Calculated properties

| formula | symmetry | system | theory | result |
|---|---|---|---|---|
| AgCu2PS4 | I-42m, #121 | substitutional Mn impurity at the Cu site (Mn_{Cu}), 1 out of 8 | HSE06 | calculated largest energy gap near the Fermi level 1.654 eV; calculated HOMO-LUMO gap 0.524 eV; total spin moment ms of the cell 4 Bohr magnetons; maximum atom-resolved spin moment 3.902 Bohr magnetons |
| FeNi5 | P4/mmm, #123 | - | LDA | density of states N(E) averaged over approximately EF ± 0.2 eV 1.273 states/eV per atom; near-EF spin polarization -74.11 %; maximum atom-resolved spin moment 2.696 Bohr magnetons |